Calculated properties

| Formula | Space group | Method | min. optical phonon freq. at Γ (imag. as negative) [cm⁻¹] |
|---|---|---|---|
| RuRh5Al6 | No. 71 | PET-OMat-S (machine-learned potential) | 132.9 |
| Ag8Ga | I4/mmm | SevenNet-l3i5 (machine-learned potential) | 67.24 |